First-principles data

1. InAlO$_3$ in #160: PBEsol (remark: doubtful) hole effective mass m$_h$* harmonically averaged over directions 1.473 m_e
2. HfSn$_3$S$_8$, 2D sheet: r²SCAN hole effective mass m$_h$* harmonically averaged over directions 0.380 m_e
3. LaLuAl$_2$O$_6$ in #121: PBEsol hole effective mass m$_h$* harmonically averaged over directions 1.057 m_e
4. CdHgS2 in Cm, +1% uniaxial strain along [100], other dimensions held: PBEsol (remark: doubtful: the gap is so narrow that the bands may be inverted) hole effective mass m$_h$* harmonically averaged over directions 0.100 m_e
5. WMoO$_6$ in #99: r²SCAN (remark: doubtful) hole effective mass m$_h$* harmonically averaged over directions 1.601 m_e
6. NaLiAl$_2$O$_4$ in #20: PBE hole effective mass m$_h$* harmonically averaged over directions 2.701 m_e
7. SiGe in #11: PBEsol hole effective mass m$_h$* harmonically averaged over directions 0.143 m_e
8. BeZnS$_2$ in #156: PBE+D3(BJ) hole effective mass m$_h$* harmonically averaged over directions 0.565 m_e
9. Sn$_2$ZrTiO$_6$ in #99: PBE hole effective mass m$_h$* harmonically averaged over directions 0.490 m_e
10. In$_2$Al$_5$As$_7$ in #119, +3% biaxial strain in the (110) plane, other dimensions held: PBEsol hole effective mass m$_h$* harmonically averaged over directions 0.117 m_e, elastic strain energy 19.02 meV/atom, mean in-plane stress σ$_∥$ (positive = tensile) 3.941 GPa
11. Na$_2$MgGeO$_4$ in #25: PBEsol (remark: doubtful) hole effective mass m$_h$* harmonically averaged over directions 0.887 m_e
12. orthorhombic SiSe2 in Ibam: r2SCAN+rVV10 hole effective mass m$_h$* harmonically averaged over directions 1.278 m_e
13. SiSn in #160: r²SCAN hole effective mass m$_h$* harmonically averaged over directions 0.125 m_e
14. YSc$_3$In$_2$N$_6$ in #8: PBE (remark: doubtful) hole effective mass m$_h$* harmonically averaged over directions 0.805 m_e
15. KLiNb2O6 in R32: PBE hole effective mass m$_h$* harmonically averaged over directions 2.048 m_e
16. WMoS$_2$Se$_2$ in #164, +0.5% uniaxial strain along [1-100]: r2SCAN+D3(BJ) hole effective mass m$_h$* harmonically averaged over directions 1.075 m_e, elastic strain energy 0.276 meV/atom, uniaxial stress (+ tensile, − compressive) 1.016 GPa
17. Sc$_2$LaAlO$_6$ in #146, at 12 GPa: LDA hole effective mass m$_h$* harmonically averaged over directions 1.765 m_e
18. SnSiO$_4$ in #216, at 1 GPa: PBEsol (remark: doubtful) hole effective mass m$_h$* harmonically averaged over directions 2.515 m_e
19. 4H-SiC in P63mc, -3% biaxial strain in the (0001) plane: TASK hole effective mass m$_h$* harmonically averaged over directions 0.661 m_e; vs measured: unstrained SiC (4H, P63mc): hole mass 1 m_e (300 K)
20. Sc$_2$TiSiO$_7$ in #8, -0.5% uniaxial strain along [100]: optB88-vdW (remark: doubtful: the k-points may have missed a band edge, or a crossing of bands) hole effective mass m$_h$* harmonically averaged over directions 4.292 m_e
21. wolframite-type ScNbO$_4$ in #13, +2% biaxial strain in the (001) plane, other dimensions held: r²SCAN (remark: doubtful) hole effective mass m$_h$* harmonically averaged over directions 2.487 m_e
22. Ag$_6$GaAlF$_{12}$ in #166: PBEsol (remark: doubtful) hole effective mass m$_h$* harmonically averaged over directions 4.481 m_e
23. Sc$_2$GaAlO$_6$ in #187, +1.6% uniaxial strain along [0001], other dimensions held: PBEsol hole effective mass m$_h$* harmonically averaged over directions 1.179 m_e, elastic strain energy 2.121 meV/atom, uniaxial stress (+ tensile, − compressive) 4.513 GPa
24. beta-Si$_3$N$_4$, +0.75% uniaxial strain along [0001]: GFN1-xTB (tight binding) hole effective mass m$_h$* harmonically averaged over directions 1.685 m_e, elastic strain energy 0.636 meV/atom, uniaxial stress (+ tensile, − compressive) 2.395 GPa